Simulation summary

A C atom (bonded to 3 H and N; one of 6 alike) of intact adsorbed Sb(NMe2)3 on clean Cu(111) (adsorbed at an areal density of 1.14/nm²) was studied in RPBE ΔSCF on r2SCAN+rVV10 geometries (remark: its lab check passed, but had no case like this), where its core-level C 1s binding energy (from the Fermi level, calibrated to one measured line) equals 284.96 eV.
C on O's site in hexagonal La2O3 (space group P-3m1) (net spin 1 μB at charge +1 and 2 μB at charge 0, in a metastable form at charge 0) was studied in r2SCAN (remark: one charge is never the lowest (negative U); the host also self-traps holes; such values missed their lab check), where its emission width at 0 K (hole capture at charge 0) equals 0.43 eV.
The Va_{N}–O_{N} center in beta-Si3N4 (space group P6_3/m) (first N site 3-coordinate by Si, mean 1.73 Å, second N site 3-coordinate by Si, mean 1.74 Å, spin-only moments 0 μB (charge 0) and 1 μB (charge -1), charge 0 in a higher-lying local minimum) was studied in DD-r2SCAN (remark: such barriers missed their lab check, and real ones can be far lower), where its Marcus capture barrier (electron capture at charge 0) equals 0.92 eV and its Marcus capture barrier (hole capture at charge -1) equals 1.42 eV.
A Hf atom (bonded to 6 O at 2.01 to 2.23 Å; 2.1 Å from the defect's centre; 3.1 Å into the orthorhombic Hf0.5Zr0.5O2 from the electrode's outer plane that the polarization points away from) at an O vacancy (1.4 Å outside the electrode's outer plane that the polarization points away from) in a stack of orthorhombic Hf0.5Zr0.5O2 MIM structure (W(001) electrodes, O excess of 6.0 atoms/nm²) was studied in LAK ΔSCF on r2SCAN geometries (remark: atoms' shifts narrowly missed their lab check; one small model of the interface; the stack has a lower, rebuilt form; atoms move off their sites; the defect has rebonded away from its first site; the frozen core made Hf's shifts 21% too large in test molecules), where its core-level Hf 4f binding-energy shift (relative to the same atom without the defect) equals -0.23 eV.
Within HSE06 on r2SCAN geometries, an O atom (bonded to 1 In, 2 Ga and 1 Zn; 2.60 Å from the defect) at interstitial H (charge -1; as H on metal; nearest metals In at 1.9 Å, In at 1.9 Å, In at 2.8 Å, Ga at 3.0 Å and Ga at 3.1 Å) in a-In–Ga–Zn–O with cation ratio In:Ga:Zn = 2:3:1 (remark: such values missed their lab check; a learned potential made the glass; usually not the lowest form at this charge; includes a lasting rearrangement of the glass) is found to have a quadrupole coupling C_Q of ¹⁷O of -2.27 MHz.
Within r2SCAN+rVV10//rev-vdW-DF2, the reaction Ru(C6H6)(chd)* → Ru(chd)* + C6H6* on Al-terminated RuAl(100) precovered with 22.3 Ru per nm² (1.61 nm² cell, chd: 1,3-cyclohexadiene) (remark: the same calculation in rev-vdW-DF2 missed its lab check on clean surfaces' barriers; the saddle has no imaginary mode on a rigid slab; the program warned about an electronic state; the search may have missed a lower arrangement of the layer; an earlier saddle may be higher) is found to have an energy of the transition state relative to the gas-phase reactant of -6.69 eV.
Migration of the iron interstitial in hafnon (HfSiO4) (path: the lowest for long-range travel along one line, charge 0) was studied in DD-r2SCAN (remark: the supercell may bias an open shell's anisotropy; not checked against measurements), where its slope of the migration barrier with tensile biaxial strain in the (001) plane equals -63 meV/%, its slope of the migration barrier with tensile strain under uniaxial stress along [100] (minimum over orientations) equals -36 meV/% and its slope of the migration barrier with tensile strain under uniaxial stress along [100] (maximum over orientations) equals -23 meV/%.
layered hexagonal (held flat) AlN with Zn on 4.17% of the cation sites and Sn on 4.17% of the cation sites (stress-free, one quasi-random Al44Zn2Sn2N48 cell) was studied in HSE06 on r2SCAN+rVV10 geometries (remark: this method missed its lab check), where its calculated band gap (counting any defect levels) equals 4.03 eV.
Within rev-vdW-DF2 on r2SCAN+rVV10 geometries, the reaction Si-O + NH3 → Si-NH2 + H-O of one molecule with one Si-O bond in a-Y2Si2O7 (scission of one typical 1.64 Å bond, first shell of attacked Si: 4 O, of departing O: 2 Si + 1 Y, O-centered angles involving this bond 101° and 121°) (remark: barely checked against measurements; a learned potential made the glass; other bonds change too; probably about 0.2 eV too low, to judge by coupled cluster on molecules; the search is unsure in glasses with a metal; the highest of 2 saddles) is found to have an activation barrier (from the molecule's lowest state beside the bond) of 0.18 eV.
A Ga atom (bonded to 4 O; 3.93 Å from the defect) at an O vacancy holding one H (charge -1; as H on metal; the missing O was bonded to 3 In and 1 Zn; nearest metals In at 1.9 Å, Zn at 2.2 Å, In at 2.3 Å, In at 2.5 Å and Ga at 3.2 Å) in a-In–Ga–Zn–O with cation ratio In:Ga:Zn = 4:1:1 was studied in r2SCAN (remark: such values missed their lab check; a learned potential made the glass; it may ionize in a larger cell; metals trap two of the electrons, and in HSE06 such forms are almost never as stable as charge +1), where its quadrupole coupling C_Q of ⁷¹Ga equals 22.0 MHz and its field-gradient asymmetry η equals 0.47.
Within HSE06-D3(BJ)//r2SCAN+rVV10, the etch step HBr(g) → Br (on 2 Ga) + H (on 1 O) (HBr splitting its H-Br bond, starting over Ga and O) on β-Ga2O3(010) (clean surface) (cell area 1.37 nm²) (remark: the surface is metastable, as it has a lower form) is found to have a calculated gap of the thin slab with its surface states (before the step) of 3.06 eV, a highest occupied level of the slab (before the step, relative to vacuum) of -7.21 eV, a lowest unoccupied level of the slab (before the step, relative to vacuum) of -4.16 eV and a calculated gap of the thin slab with its surface states (with the products adsorbed) of 3.07 eV.
Within LAK on r2SCAN geometries, an O atom (bonded to 3 In; 3.73 Å from the defect) at an O vacancy holding one H (charge -1; as H on metal; the missing O was bonded to 3 In and 1 Zn; nearest metals In at 2.0 Å, In at 2.0 Å, Zn at 2.3 Å, In at 2.5 Å and In at 3.7 Å) in a-In–Ga–Zn–O with cation ratio In:Ga:Zn = 5:1:3 (remark: such values missed their lab check; a learned potential made the glass; it may ionize in a larger cell; metals trap two of the electrons, and in HSE06 such forms are almost never as stable as charge +1) is found to have a quadrupole coupling C_Q of ¹⁷O of 5.70 MHz.
Randomly distributed substitutional Rh on Ru sites in Ru (space group P6_3/mmc) (25.0 defects per 100 lattice sites) was studied in PBEsol, where its density equals 12.7 g/cm³ and its volume change from the perfect crystal with as many sites (uncertain by 0.5 points or more) equals 0.3 %.
Ir on Ge's site in diamond-cubic Ge (space group Fd-3m) (at the measured lattice, charge -1, atom: Ge with 1 Ir at 2.35 Å and 3 Ge at 2.44 to 2.49 Å, 2.3 Å from the defect) was studied in HSE06 ΔSCF on r2SCAN geometries (remark: such values missed their lab check; the ground state's spin is unsure; one k-point can split like atoms by about 0.3 eV), where its core-level Ge 2p binding-energy shift (relative to the perfect crystal) equals -0.40 eV.
the surface reaction N2O_ads → N2_ads + O_ads on Rh(111) with 9.9 × 10¹⁴ cm⁻² of preadsorbed CO (supercell area of 1.01 nm²) was studied in rev-vdW-DF2 (remark: this method missed its lab check on clean surfaces' barriers; the saddle is mainly another motion than the bond's breaking), where its activation barrier from the adsorbed reactant equals 0.91 eV, its reverse activation barrier from the separately adsorbed products equals 2.65 eV, its energy of the transition state relative to the gas-phase reactant equals 0.36 eV and its energy of the transition state less that on the clean surface, both relative to the gas equals 0.76 eV.
Within TASK on r2SCAN geometries, crystalline InGaZnO4 (R3m) at a substitutional Re doping level of 1.4×10²¹/cm³ (Zn-site fraction 11.1%) (crystal with Ga layers and Zn layers kept apart, neutral dopants (q = 0) in a periodic array, cell vectors fixed at the undoped r2SCAN lattice, site symmetry 1, no spin-orbit interaction) (remark: not checked against measurements; another form is close in energy, and other methods may prefer it) is found to have a calculated mean energy of the third-lowest majority-spin impurity band in the gap (above the valence band edge) of 1.86 eV, a calculated bottom of the third-lowest majority-spin impurity band in the gap (above the valence band edge) of 1.80 eV, a calculated top of the third-lowest majority-spin impurity band in the gap (above the valence band edge) of 1.88 eV, a filling of the third-lowest majority-spin impurity band in the gap of 100 %, a share on Re of the third-lowest majority-spin impurity band in the gap of 55 % and a share on Re's neighbors of the third-lowest majority-spin impurity band in the gap of 28 %.